| compound | space group | method | result |
|---|---|---|---|
| Cs5AuBr4 | I4/mmm | r2SCAN+rVV10 | hole effective mass in the ab plane 0.67 m0 |
| La5Zn | C2/m | DFT (r2SCAN) | closest La–Zn contact distance 3.18 Å; La–La nearest-neighbor distance 3.56 Å |